crystal	space group	case	theory	remark	result
a-In-Ga-O (cation ratio In:Ga = 1:2)	-	Ga atom (with a share of the trapped electrons; neighbours O at 1.88, 1.90 and 1.92 Å; nearest metal In at 2.60 Å; 2.47 Å from the defect) at interstitial H (charge -1; as a hydroxyl; nearest metals Ga at 2.5 Å, Ga at 2.6 Å, In at 2.8 Å, In at 3.0 Å and In at 3.1 Å)	r2SCAN ΔSCF	not checked against measurements; a learned potential made the glass; metals trap two of the electrons, and in HSE06 such forms are almost never as stable as charge +1; includes a lasting rearrangement of the glass; without the cell's charged background, about 0.2 eV higher per unit of positive charge	EB(Ga 2p) − ⟨EB(Ga 2p, defect-free film)⟩ -0.01 eV
ZnO (space group P6_3mc) doped with 5.9×10²⁰ cm⁻³ of Lu replacing 1.39% of the Zn atoms	-	periodic dopants in charge state q = 0, undoped lattice parameters from r2SCAN, w/o SOC	TASK on r2SCAN geometries	not checked against measurements	doping-induced valence band edge shift (aligned at the host cores) -0.016 eV; spectral weight PKm(k) of the valence band edge state 96 %; VBM weight on Lu 0.0 %; ΔE_CBM (doped minus undoped, host cores aligned) -0.019 eV; spectral weight retained by the conduction band edge 99 %; Lu contribution to the conduction band minimum 0.9 %
CuAu-I ordered In₀.₅Ga₀.₅As	#115	Fe incorporated on the Ga sublattice, total spin moment of 5 μB in the 0 charge state and 4 μB in the -1 charge state	HSE06	such barriers missed their lab check, and real ones can be far lower	classical electron capture barrier at charge 0 from the configuration coordinate diagram 0.28 eV; non-radiative electron-capture barrier by Marcus theory, starting from charge state 0 0.29 eV; classical activation energy for hole capture at charge -1, from the CC diagram 0.04 eV; non-radiative hole-capture barrier by Marcus theory, starting from charge state -1 0.04 eV
o-HfO₂	#29	F incorporated on the O sublattice next to a vacant O site, charge 0, spin 1/2, on the O site with 3 Hf at a mean 2.10 Å and the O site with 4 Hf at a mean 2.18 Å, about C1 symmetry, nucleus: Hf with 5 O at 2.05 to 2.33 Å and 1 F at 2.33 Å, with the most spin	HSE06	hardly checked against measurements for such a metal; the electron may be partly the host's own; the orbital term is left out, and may be large; the isotropic part lacks core polarization	isotropic component of the ¹⁷⁷Hf hyperfine tensor -7.81 MHz; dipolar ¹⁷⁷Hf hyperfine coupling constant T (A∥ = a_iso + 2T) -4.76 MHz
alpha-GaN	-	Os incorporated on the Ga sublattice, charge +3, spin 1, about C3v symmetry, nucleus: Os with 4 N at 1.86 to 1.88 Å, part of the defect and with the most spin	HSE06	transition-metal guests' couplings missed their lab check; the orbital term is left out, and may be large; the isotropic part lacks core polarization; in a test radical the isotropic part was over 25% off the all-electron value	dipolar hyperfine coupling constant T of ¹⁸⁹Os (A∥ = A_iso + 2T) 5.55 MHz
anatase TiO₂ (I41/amd) with Sb/(Sb+Ti) = 3.12% (9.1×10²⁰ cm⁻³)	-	periodic dopants in charge state q = 0, undoped lattice parameters from r2SCAN, w/o SOC	r2SCAN	the same calculation in HSE06 missed its lab check	Fermi energy referenced to the VBM 2.966 eV; optical effective mass of the conduction electrons 0.913 m_0; bare free-carrier plasmon energy 1.17 eV
adsorbed CH₃NCH₂ on Si-terminated Mo₃Si(110) carrying 14.8 pre-adsorbed N per nm²	-	supercell area of 1.35 nm²	rev-vdW-DF2	the surface itself rearranges; the layer rearranges into a lower form than its reference; the layer has a lower arrangement that the search missed; may include a further rebuilding of the surface	Bader charge on the adsorbate (net) -1.28 e; adsorbate-induced work function change -0.42 eV; top harmonic vibrational frequency of the adsorbed species 3000 cm-1
bare (111)-oriented aluminum surface	-	I atom (bonded to Si, and to Al of the surface; one of 2 alike) of intact adsorbed SiH2I2, 0.91 nm⁻² coverage	r2SCAN on r2SCAN+rVV10 geometries	-	Bader atomic charge q(I) in the electronic ground state -0.62 e; Bader charge of I with the core hole (hole charge included) -0.07 e; screening electrons gained by the adsorbate with the core hole (Bader count, which overstates charge transfer) 0.49
aqueous HO₂⁻ oxidation of Si-C in Si(OSiH₃)₂(OH)-CH₃, a cluster model for low-k organosilicate glass	-	3 extra explicit H2O, [etchant] = 1 M, multistep oxidation pathway	LC-ωPBE-D3(BJ)/SMD//B3LYP-D4	this method missed its lab check	ΔG(separated reactants → reactant complex) at 25 °C -5.7 kJ/mol; activation free energy from the separated reactants to the first transition state (Si–O bond formation) at 25 °C 42.4 kJ/mol; Gibbs free energy of the intermediate (adduct) relative to the separated reactants at 25 °C 30.8 kJ/mol; free-energy barrier height of TS2 vs. free reactants (C–O made, Si–C and O–O broken, H transferred), 25 °C 153.4 kJ/mol; product-complex free energy at 25 °C, referenced to the free reactants -342.7 kJ/mol
amorphous InGaZnO4	-	O atom (bonded to 1 In, 1 Ga and 1 Zn; 1.76 Å from the defect) at interstitial H (charge +1; as a hydroxyl; nearest metals Ga at 2.3 Å, In at 2.5 Å, Zn at 2.5 Å, In at 2.8 Å and In at 3.4 Å)	r2SCAN	not checked against measurements; a learned potential made the glass; includes a lasting rearrangement of the glass; without the cell's charged background, about 0.2 eV higher per unit of positive charge; with the core hole its sign may differ	initial-state contribution to the O 1s binding energy shift from the average over O atoms in the defect-free film -0.17 eV; initial-state oxygen 1s core-electron binding energy minus that of the same atom without the defect -0.02 eV
parallel-stacked bilayer PbBr₂ of CdI₂ type with AbC–BcA layer sequence	-	stacking order: bottom → top, anions: uppercase	rev-vdW-DF2	not checked against measurements	valence-band maximum (VBM) vs. vacuum above the slab -7.079 eV; CBM energy referenced to the top-surface vacuum level -4.432 eV
W(110)/amorphous SiO₂/W(110) with an excess of 1.8 O atoms nm⁻²	-	added O atom (bonded to 6 W at 1.96 to 2.68 Å; 3.6 Å into the electrode from the electrode's outer plane) at interstitial O (3.6 Å into the electrode from the electrode's outer plane) in a stack	r2SCAN	one small model of the interface; the stack has a lower, rebuilt form	net atomic charge of O from Bader analysis of the ground state -1.31 e
one B atom on free-standing monolayer 1H-MoS₂ with a double S vacancy spanning both faces at minimum separation	-	at the transition state for permeation	r2SCAN+rVV10	bonds of the sheet break open	guest harmonic frequency ω (highest mode, sheet held rigid) 827 cm-1; 2nd highest harmonic vibrational frequency of the guest (sheet fixed) 700 cm-1; frozen-sheet harmonic wavenumber, 3rd highest guest mode, signed (negative for imaginary) -365 cm-1
wurtzite InN	P63mc	W on In's site, charge +3, no free-carrier scattering, averaged over directions	HSE06 (partly with r2SCAN force constants) + T-matrix and Boltzmann transport	the same calculation in r2SCAN missed its lab check on dopants that give free carriers; the defect's scattering is probably a little low; from a small supercell, whose images affect the defect strongly	κph (T = 300 K, n_def = 1 × 10¹⁷ cm⁻³) 132 W/(m K); lattice thermal conductivity κL (300 K, 1e18 defects/cm³) 127 W/(m K); phonon contribution to the thermal conductivity at room temperature with 1 × 10¹⁹ defects per cm³ 102 W/(m K); lattice thermal conductivity (LTC) with 1 × 10^20 defects/cm^3 at room temperature 54.1 W/(m K); lattice thermal conductivity (LTC) with 1 × 10^21 defects/cm^3 at room temperature 20.2 W/(m K)
rutile O₂Sn	-	Sc incorporated on the Sn sublattice, charge state -1	PBEsol (partly with r2SCAN force constants) + T-matrix	not checked against measurements; the defect's scattering is probably a little low; a charged defect's resonance can depend on the cell's size	lowest phonon resonance frequency (sharp or broad resonance) in the scattering phase shifts 3.9 THz
sphalerite-type ZnS(110), clean surface	-	etch step (*Cl)(*SH)2ZnCl → the surface without it + ZnCl2(g) (ZnCl2 leaving; once the site has reacted with 2 HCl), 1.22 nm² supercell	HSE06-D3(BJ)//r2SCAN+rVV10	not checked against measurements	ΔE_rxn including desorption of the products 1.32 eV
gas-phase ligand-exchange TS for BCl₂CH₃ + Al(CH₃)₃ → BCl(CH₃)₂ + Al(CH₃)₂Cl	-	S = 0 pathway	ωB97X-D3(BJ)	-	r(Al–Cl) for the bond being formed 2.46 angstrom; Al–Cl Mayer bond order (forming bond) 0.37
the gas-phase ion-pair formation e⁻ + InCl2(hfac) → InCl2⁺ + hfac⁻ + e⁻	-	hfac: hexafluoroacetylacetonato	r2SCAN-D4//ωB97X-D3(BJ)	not checked against measurements	0 K thermochemical threshold energy 7.90 eV
amorphous In-Ga-Zn-O (In:Ga:Zn = 3:1:1)	-	In atom (neighbours O at 2.13, 2.13, 2.20, 2.30 and 2.40 Å; H at 1.86 Å; nearest metal Ga at 2.93 Å; 1.86 Å from the defect) at an O vacancy with one H 2.8 Å away (charge -1; as H on metal; the missing O was bonded to 3 In; the metals nearest to the vacant site are In at 1.6 Å, In at 1.8 Å, In at 2.3 Å, In at 3.2 Å and Ga at 3.6 Å)	LAK on r2SCAN geometries	such values missed their lab check, which had only other elements; a learned potential made the glass; it may ionize in a larger cell; metals trap two of the electrons, and in HSE06 such forms are almost never as stable as charge +1	nuclear quadrupole interaction constant C_Q(¹¹⁵In) 235 MHz; asymmetry ηQ of the quadrupole coupling tensor 0.86
N₂H₄* → NH₂NH* + H* on EtCp-precovered Ru(10-15) (1.8 EtCp/nm²)	-	supercell area of 1.69 nm²	harmonic transition-state theory on optB88-vdW//rev-vdW-DF2	the same calculation in rev-vdW-DF2 missed its lab check on clean surfaces' barriers	log10 of the forward rate constant in s⁻¹ at 200 °C 8.1; log10 of the forward rate constant in s⁻¹ at 300 °C 9.0; log10 of the forward rate constant in s⁻¹ at 400 °C 9.6; base-10 logarithm of the per-site reverse rate constant in s⁻¹ at 300 °C and unit coverages 1.4
loss of one F atom from adsorbed IrF₆ to the Ir(211) surface, leaving IrF₅* and F*, at a silicon precoverage of 3.7 atoms per nm²	-	supercell area of 1.09 nm²	rev-vdW-DF2	this method missed its lab check on clean surfaces' barriers; it may split as it lands; further bonds break past the saddle	intrinsic activation energy of the surface step, from the adsorbed reactant 0.00 eV
NiSi2	Fm-3m	fluorite-type structure, in shear on (001) along [100], other stresses relaxed	RPBE	-	shear stress based on instantaneous area at a shear strain γ of 19.2% 8.02 GPa; shear stress based on instantaneous area at a shear strain γ of 20.1% 7.98 GPa; shear stress based on instantaneous area at a shear strain γ of 21% 8.00 GPa; shear stress based on instantaneous area at a shear strain γ of 24.5% 8.30 GPa; shear stress based on instantaneous area at a shear strain γ of 26.2% 8.14 GPa; shear stress based on instantaneous area at a shear strain γ of 28% 7.92 GPa
orthorhombic (Pca2_1) Hf₀.₅Zr₀.₅O₂(001) ferroelectric capacitor with Ti-terminated TiN(111) electrodes at zero bias	-	8 cation planes thick, ordered alloy, rock-salt TiN strained to fit the film, abrupt single-domain model, polarization counted from cubic fluorite, with Nb in place of the metal of the electrode's first plane at its top interface	r2SCAN+rVV10	not checked against measurements; such voltages were far off in lab checks, mostly with the wrong sign	(φn^top − φn^bottom)/e at zero displacement field 0.69 V
a single Co adatom on Cu(100) with W in a quarter of its top layer	-	-	PBEsol	a lower site may have been missed; the added element's arrangement is assumed	shortest adatom–W bond length at the saddle point of the hop with the lowest activation energy 2.11 angstrom; height above the topmost atom of the clean surface at the saddle point of the lowest-barrier hop 1.55 angstrom; QTAIM (Bader) charge at the saddle point of the lowest-barrier hop -0.07 e; magnitude of the Hirshfeld atomic spin population N↑ − N↓ of the adatom at the easiest hop's saddle point 0.92 Bohr magnetons